Simulation summary

Crystal & Space group & Case & Method & Remark & Substitution energy [eV] \\
\hline
RhZr$_{4}$Ge & I422 & $\mathrm{Sn_{Ge}}$ defect, 1 in every 4 substituted & PET-OMat-S (machine-learned potential) & - & 1.15 \\
HfGeO4 & C2/c & P substituting for O, 1 in 16 & r2SCAN & doubtful & 7.70 \\
Zr5InPb3 & P63/mcm & Sn substituting for In, 1 in 4 & r2SCAN+SOC & doubtful: it includes the strain energy of another functional's geometry & -0.46 \\
Al$_{6}$Cu$_{3}$Ru & P3m1 & $\mathrm{Si_{Al}}$ defect (site 3 of 6), 1 in every 24 substituted & MACE-MPA-0 (machine-learned potential) & - & 0.22 \\
Mo$_{2}$NbSe$_{4}$Te$_{2}$ & - & $\mathrm{Bi_{Mo}}$ defect (next to 6 Se) in a sheet, 1 in every 6 substituted & AM05 & doubtful: it includes the strain energy of another functional's geometry & 3.12 \\
Bi$_{2}$AuPd$_{3}$Sb$_{6}$ & R$\bar{3}$ & $\mathrm{P_{Bi}}$ defect, 1 in every 8 substituted & mBEEF & doubtful: it includes the strain energy of another functional's geometry & 0.23 \\
Hf2Zr2N3 & P-1 & S substituting for N (next to 2 Hf and 4 Zr), 1 in 12 & HSE06 & doubtful: it includes the strain energy of another functional's geometry & 2.03 \\
chalcopyrite zinc silicon arsenide & - & $\mathrm{Sb_{As}}$ defect, 1 in every 16 substituted & WC & doubtful: it includes the strain energy of another functional's geometry & 0.71 \\